Computed values

crystal	space group	case	method	remark	result
LaNiCuAl2	P4/nmm, No. 129	(100) slab, 4.2 Å thick film	DFT (PBEsol)	doubtful	N(E) within ~0.2 eV of E_F 0.737 states/eV per atom
BaNbRhAs2	I-4m2, No. 119	(100) slab, 10.2 Å thick film	r2SCAN meta-GGA	-	N(E) within ~0.2 eV of E_F 0.514 states/eV per atom
Co4ZnGa3	P4/mmm, No. 123	-	DFT-LDA	-	N(E) within ~0.2 eV of E_F 0.400 states/eV per atom
MgPt2Al	I4/mmm, No. 139	(100) slab, 4.1 Å thick film	DFT-LDA	doubtful	N(E) within ~0.2 eV of E_F 0.494 states/eV per atom
TaNi5	Cmmm, No. 65	(100) slab, 9.0 Å thick film	r2SCAN meta-GGA	-	N(E) within ~0.2 eV of E_F 0.873 states/eV per atom
4Hb-TaS2	P63/mmc	sheet, 2 layers	r2SCAN meta-GGA	-	N(E) within ~0.2 eV of E_F 0.589 states/eV per atom
Ta4Mo	I4/m, No. 87	-	r2SCAN+D3(BJ)	-	N(E) within ~0.2 eV of E_F 0.972 states/eV per atom
CaNiCN	P4/nmm, No. 129	-	TM	-	N(E) within ~0.2 eV of E_F 0.301 states/eV per atom
Nb4AlSiC2	P-6m2, No. 187	(11-20) slab, 7.8 Å thick film	HISS	-	N(E) within ~0.2 eV of E_F 0.418 states/eV per atom
Sn4BiTe5	I4/m, No. 87	-	optB86b-vdW	-	N(E) within ~0.2 eV of E_F 0.457 states/eV per atom
6R-calcium disilicide	R-3m, No. 166	(11-20) slab, 3.9 Å thick film	mBEEF	-	N(E) within ~0.2 eV of E_F 0.480 states/eV per atom
Zr3TaC2N2	R-3m, No. 166	(11-20) slab, 4.8 Å thick film	r2SCAN meta-GGA	-	N(E) within ~0.2 eV of E_F 0.433 states/eV per atom
Mg5Y	P4/mmm, No. 123	(101) slab, 16.7 Å thick film	r2SCAN meta-GGA	doubtful	N(E) within ~0.2 eV of E_F 0.670 states/eV per atom
CaZn3Al	I4mm, No. 107	(100) slab, 8.3 Å thick film	SOGGA	-	N(E) within ~0.2 eV of E_F 0.495 states/eV per atom
SrMg2Rh2	P4/mbm, No. 127	(100) slab, 3.9 Å thick film	rMGGAC	-	N(E) within ~0.2 eV of E_F 0.347 states/eV per atom
V2MoAu	P4/mmm, No. 123	(110) slab, 4.4 Å thick film	r2SCAN meta-GGA	-	N(E) within ~0.2 eV of E_F 1.108 states/eV per atom
AuAg8	I4/mmm	(100) surface, 12.9 Å film	GAM	doubtful	N(E) within ~0.2 eV of E_F 0.262 states/eV per atom
CaPdCd	Pnma	(001) surface, 8.4 Å film	HSE06 hybrid DFT	doubtful	N(E) within ~0.2 eV of E_F 0.440 states/eV per atom
CaY2Cu6	P6/mmm, No. 191	(10-10) slab, 18.8 Å thick film	HISS	doubtful	N(E) within ~0.2 eV of E_F 0.484 states/eV per atom
RhPt3Pd3	R-3, No. 148	(0001) slab, 9.0 Å thick film	r2SCAN+SOC	-	N(E) within ~0.2 eV of E_F 1.790 states/eV per atom
full-Heusler TiRu2Si	-	-	DFT (PBEsol)	-	N(E) within ~0.2 eV of E_F 0.034 states/eV per atom
Zr3NbBi	C2/m, No. 12	(100) slab, 10.9 Å thick film	HSEsol	-	N(E) within ~0.2 eV of E_F 0.689 states/eV per atom
NbMoSe2Te2	Cm, No. 8	-	HSE06+D3(BJ)	-	N(E) within ~0.2 eV of E_F 0.371 states/eV per atom
Ti3Ir	Immm, No. 71	(010) slab, 8.8 Å thick film	HSE06 hybrid DFT	-	N(E) within ~0.2 eV of E_F 0.757 states/eV per atom
MoVS3Se	Pm	sheet, 2 layers	HISS	-	N(E) within ~0.2 eV of E_F 0.276 states/eV per atom
YbCd2	P6_3/mmc, No. 194	(10-10) slab, 15.4 Å thick film	r2SCAN meta-GGA	doubtful	N(E) within ~0.2 eV of E_F 1.740 states/eV per atom
Nb2Ru	P-3m1, No. 164	(10-10) slab, 11.7 Å thick film	MS1	-	N(E) within ~0.2 eV of E_F 0.813 states/eV per atom
HfZrTi2As2	I4mm	(100) surface, 5.6 Å film	HISS	-	N(E) within ~0.2 eV of E_F 0.686 states/eV per atom
LaCoPdP2	P4/nmm, No. 129	-	HSE06 hybrid DFT	-	N(E) within ~0.2 eV of E_F 0.271 states/eV per atom
Mn2Ge	P6_3/mmc, No. 194	(10-10) slab, 7.1 Å thick film	HSE06 hybrid DFT	-	N(E) within ~0.2 eV of E_F 0.334 states/eV per atom; spin polarisation in the vicinity of the Fermi level -42.46 %; highest spin magnetic moment among all atomic sites 4.182 μB
Ba2Au2SnAs	P-6m2, No. 187	-	HSE06 hybrid DFT	-	N(E) within ~0.2 eV of E_F 0.428 states/eV per atom
Fe2Ga3	P-3m1, No. 164	-	optB86b-vdW	-	N(E) within ~0.2 eV of E_F 0.604 states/eV per atom; spin polarisation in the vicinity of the Fermi level -49.36 %; highest spin magnetic moment among all atomic sites 2.012 μB